Computed values

* Sr6RhAg2 in P21/c: r2SCAN stiffness coefficient c44 9.8 GPa, stiffness coefficient c55 6.8 GPa, stiffness coefficient c66 10.7 GPa, stiffness coefficient c15 -1.1 GPa, stiffness coefficient c25 1.2 GPa, stiffness coefficient c35 -2.0 GPa
* Ga2Au3Ba in Cmcm, no. 63: r2SCAN stiffness coefficient c11 101 GPa, stiffness coefficient c12 71.1 GPa, stiffness coefficient c13 56.0 GPa, stiffness coefficient c22 92.3 GPa, stiffness coefficient c23 57.1 GPa, stiffness coefficient c33 94.6 GPa
* FeY in R-3m, no. 166: r2SCAN+rVV10 stiffness coefficient c11 59.3 GPa, stiffness coefficient c12 16.0 GPa, stiffness coefficient c13 28.5 GPa, stiffness coefficient c33 57.6 GPa, stiffness coefficient c44 30.4 GPa, stiffness coefficient c14 2.8 GPa
* LiYbAlF6 in P-31c: r2SCAN stiffness coefficient c11 120 GPa, stiffness coefficient c12 46.0 GPa, stiffness coefficient c13 56.2 GPa, stiffness coefficient c33 110 GPa, stiffness coefficient c44 54.8 GPa, stiffness coefficient c15 22.1 GPa
* InNiLa2O6 in P2_1/c, no. 14: r2SCAN+U stiffness coefficient c46 8.0 GPa
* CuMn2P2O8 in P-1, no. 2: r2SCAN+U stiffness coefficient c24 7.5 GPa, stiffness coefficient c25 10.5 GPa, stiffness coefficient c26 -11.7 GPa, stiffness coefficient c34 17.4 GPa, stiffness coefficient c35 17.5 GPa, stiffness coefficient c36 -4.6 GPa
* Al6Au3Sr2 in P-62m, no. 189: r2SCAN stiffness coefficient c11 126 GPa, stiffness coefficient c12 54.0 GPa, stiffness coefficient c13 52.3 GPa, stiffness coefficient c33 106 GPa, stiffness coefficient c44 38.7 GPa
* C14H16N8O4Pt in P-1, no. 2: r2SCAN+rVV10 stiffness coefficient c11 22.0 GPa, stiffness coefficient c12 10.4 GPa, stiffness coefficient c13 10.9 GPa, stiffness coefficient c22 22.7 GPa, stiffness coefficient c23 6.3 GPa, stiffness coefficient c33 20.8 GPa
* C18H18CoN4O6 in P-1, no. 2: r2SCAN+rVV10 stiffness coefficient c24 -2.7 GPa, stiffness coefficient c25 -0.2 GPa, stiffness coefficient c26 16.7 GPa, stiffness coefficient c34 -4.6 GPa, stiffness coefficient c35 -3.9 GPa, stiffness coefficient c36 -6.2 GPa
* Zn2Ni3La in P6/mmm, no. 191: r2SCAN stiffness coefficient c11 186 GPa, stiffness coefficient c12 84.8 GPa, stiffness coefficient c13 83.5 GPa, stiffness coefficient c33 212 GPa, stiffness coefficient c44 43.6 GPa
* RhLa5Ge2 in Pbam, no. 55: r2SCAN stiffness coefficient c44 33.1 GPa, stiffness coefficient c55 27.2 GPa, stiffness coefficient c66 16.9 GPa
* Rh3Ti2Ca in P4/mmm, no. 123: r2SCAN stiffness coefficient c11 232 GPa, stiffness coefficient c12 78.5 GPa, stiffness coefficient c13 89.2 GPa, stiffness coefficient c33 206 GPa, stiffness coefficient c44 41.9 GPa, stiffness coefficient c66 50.7 GPa
* hexagonal antiperovskite Ba3SbN: r2SCAN+rVV10 stiffness coefficient c11 65.7 GPa, stiffness coefficient c12 15.1 GPa, stiffness coefficient c13 9.1 GPa, stiffness coefficient c33 84.0 GPa, stiffness coefficient c44 6.9 GPa
* Ni2BaSi in Pmmn, no. 59: r2SCAN stiffness coefficient c11 171 GPa, stiffness coefficient c12 40.0 GPa, stiffness coefficient c13 36.2 GPa, stiffness coefficient c22 126 GPa, stiffness coefficient c23 51.2 GPa, stiffness coefficient c33 90.5 GPa
* Ga3Na3Te2O12 garnet: r2SCAN stiffness coefficient c11 209 GPa, stiffness coefficient c12 67.4 GPa, stiffness coefficient c44 59.2 GPa
* HgCs2I4 in P2_1/m, no. 11: r2SCAN+rVV10 stiffness coefficient c11 18.0 GPa, stiffness coefficient c12 5.3 GPa, stiffness coefficient c13 7.7 GPa, stiffness coefficient c22 19.7 GPa, stiffness coefficient c23 5.8 GPa, stiffness coefficient c33 22.9 GPa